Simulation summary

Crystal, Symmetry, Case, Functional, Remark, Result
Mg₂VO₄, "Fd3̄m, #227", "Au_Mg, substituted fraction x = 1/8", HSE06, -, density of states within about 0.4 eV of the Fermi level 0.001 states/eV per atom; net spin moment of the cell 3 μB; largest spin moment on one atom 0.762 μB
Sr2Pt4Si3, I-4m2, "(100) surface, 6.2 Å film", HSEsol, -, density of states within about 0.2 eV of the Fermi level 0.490 states/eV per atom
LaPd2Sn2, C2/m, "(010) surface, 10.2 Å film", PBEsol, -, work function 3.98 eV
Hf₂Zr₂TaS₁₀, "P3̄m1, #164", -, HSE06+D3(BJ), -, density of states within about 0.4 eV of the Fermi level 0.175 states/eV per atom
Y3Sc4InN8, R3m, "neutral Sc vacancy (site 3 of 4), 48-atom cell", SCAN+rVV10, "doubtful: the moment doesn't fit the electron count, so bands are partly filled on this k-mesh", calculated widest gap near the Fermi level 0.779 eV; calculated gap between filled and empty levels 0.000 eV
Ti3W4, R-3m, -, r2SCAN+SOC, -, volume 16.0 Å³/atom
RhSbSe4, -, "P substituting for Se (next to 1 Rh and 2 Sb) in a sheet, 1 in 24", WC, -, net spin moment of the cell 1 μB; largest spin moment on one atom 0.173 μB
Pd₃Au₈, "C2/m, #12", "(001)-oriented surface, slab thickness = 9.9 Å", PBEsol, -, density of states within about 0.2 eV of the Fermi level 0.351 states/eV per atom